crystal & symmetry & theory & compression modulus [GPa] \\
\hline
orthorhombic Pt2LaSrGe6 & Amm2 & PET-OMat-S (machine-learned potential) & 85 \\
tetragonal Al4Zr5Y & P4/mmm & PBEsol & 95 \\
triclinic AuIn2LaO6 & P-1 & PBEsol & 125 \\
orthorhombic NbAu3Se2Te2 & Cmm2 & PET-OMAD-S (machine-learned potential) & 32 \\
monoclinic NiTa2O6 (nickel tantalate) & C2/m & r²SCAN & 131 \\
orthorhombic BiCdBa2As & Cmc21 & MACE-MPA-0 (machine-learned potential) & 27 \\
hexagonal PbBaSe2 & P63/mmc & HSE12+SOC & 44 \\
monoclinic CaP4 & P21/c & PBEsol & 51 \\
Mg2Zn2S3Te & P3m1 & PBEsol & 57 \\
TaCu & P-6m2 & MACE-MPA-0 (machine-learned potential) & 135 \\
orthorhombic MgCaGe & Pnma & r²SCAN & 52 \\
La2Ni2Al & Immm & r²SCAN & 74 \\
orthorhombic Zn3CdMgSe5 & Imm2 & PET-MAD-S 1.6 (machine-learned potential) & 55 \\
orthorhombic Ta4SiCN2 & Pmm2 & PBEsol & 272 \\
tetragonal MoTi2Mg & P4/mmm & PET-OMat-S (machine-learned potential) & 85 \\
AgZn2 & P-3m1 & PBEsol & 103 \\